{"formula": "Sb(BF4)F4", "sg": "P2_1/c", "xc": "G0W0 with spin-orbit coupling", "calculated band gap [eV]": 9.93}
{"formula": "layered perovskite Ca3Ti2O7", "xc": "DD-r2SCANH", "excess of the least direct gap over the band gap by DD-r2SCANH [eV]": 0.05}
{"formula": "Mn2FeGe3", "sg": "Cmmm", "case": "B at an interstitial site (B_i)", "xc": "DFT (r2SCAN)", "binding energy of one added B atom [eV]": -1.54, "volume that one added B atom takes up [Å³]": 3.5, "change of the cell's net moment with one B atom added [μB]": 0.74}
{"formula": "TaTeS", "sg": "P2_1/m", "xc": "DFT (r2SCAN)", "surface energy of the lowest termination of the easiest face [J/m²]": 0.05, "work function of the lowest termination of the easiest face [eV]": 5.32}
{"formula": "AlSiS", "sg": "R-3m", "xc": "r2SCAN+rVV10", "remark": "no self-trapped carrier was found", "hole self-trapping energy [eV]": 0.00}
{"formula": "Zr5As2Te4", "sg": "C2/m", "xc": "r2SCAN+D4", "calculated band gap [eV]": 0.00}
{"formula": "(121) perovskite LuGaO3 surface", "xc": "DFT (r2SCAN)", "adsorption energy of whole H2 in r2SCAN [eV]": -0.23}
{"formula": "(111) ZrZn2Ga surface", "sg": "P4/mmm", "xc": "DFT (r2SCAN)", "surface energy [J/m2]": 1.74}
{"formula": "Fe5B3", "sg": "I4/mcm", "xc": "DFT (r2SCAN)", "remark": "another defect is cheaper", "energy of the cheapest swap of two unlike atoms [eV]": 3.70}
{"formula": "SrInAs", "sg": "P4/nmm", "case": "interstitial H", "xc": "DFT (r2SCAN)", "change of the cell's net moment with one H atom added [μB]": 0.00}
{"formula": "Sr2CuO2Br", "sg": "R-3m", "xc": "DFT (r2SCAN)", "formation energy [eV/atom]": -2.29}
{"formula": "BaAg2MnV2O8", "sg": "P-3", "xc": "r2SCAN+U", "shear modulus [GPa]": 30, "Young's modulus [GPa]": 81}
{"formula": "LaMg3Rh", "sg": "P2_1/m", "case": "neutral missing Mg atom (VMg), Mg-rich limit", "xc": "DFT (r2SCAN)", "formation energy [eV]": 1.19}
{"formula": "La2Pd6As", "sg": "Fm-3m", "xc": "DFT (r2SCAN)", "density [g/cm³]": 9.44, "energy above competing phases [meV/atom]": 64, "cohesive energy [eV/atom]": 4.74, "states at Fermi level [per eV per atom]": 0.58}
{"formula": "Nb4N5", "sg": "I4/m", "xc": "DFT (r2SCAN)", "surface energy of the lowest termination of the easiest face [J/m²]": 1.32}
{"formula": "La11Rh4In9", "sg": "Cmmm", "xc": "r2SCAN+rVV10", "shear modulus [GPa]": 29, "Young's modulus [GPa]": 74}
{"formula": "WSe2", "sg": "P6_3/mmc", "case": "C at an interstitial site (C_i)", "xc": "the study of a defect (r2SCAN+rVV10, against HSE06's band edges)", "defect's formation energy in mid-gap, under the growth that favours it [eV]": 3.50, "interstitial's formation energy in mid-gap, from its element [eV]": 3.50}
{"formula": "BaAu2As4", "sg": "Fddd", "xc": "r2SCAN+rVV10", "volume [Å³/atom]": 24.9}
{"formula": "Ni3PtSi4", "sg": "Pm", "xc": "DFT (r2SCAN)", "volume [Å³/atom]": 12.7}
{"formula": "BaPd5Si2", "sg": "Immm", "case": "(121) surface", "xc": "DFT (r2SCAN)", "surface energy [J/m2]": 1.05}
{"formula": "scheelite-type SmVO4", "xc": "a search for surface states (r2SCAN)", "remark": "4f levels left out", "calculated reach of empty surface states into the gap [eV]": 0.04, "calculated reach of filled surface states into the gap [eV]": 0.04, "calculated part of the gap that surface states fill [eV]": 0.08}
{"formula": "ordered Mg0.75Hg0.25Se", "sg": "P-43m", "xc": "G0W0 from r2SCAN (with r2SCAN's spin-orbit coupling added)", "calculated least direct gap by G0W0 with spin-orbit coupling [eV]": 2.83, "calculated excess of the least direct gap over the band gap by G0W0 with spin-orbit coupling [eV]": 0.00}
{"formula": "Pt2Ga", "sg": "Pmma", "xc": "DFT (r2SCAN)", "density [g/cm³]": 17.05, "energy above competing phases [meV/atom]": -8, "cohesive energy [eV/atom]": 5.29, "states at Fermi level [per eV per atom]": 0.15}
{"formula": "TiCu3Al", "sg": "Cmcm", "xc": "DFT (r2SCAN)", "volume [Å³/atom]": 13.0}